DFT results

formula; symmetry; functional; L* value; CIELAB a*; yellowness (b*); CIELAB chroma C*
Cd1 Cs2 F6 Rb1; Fm-3m; r²SCAN; 46; -34; 25; 42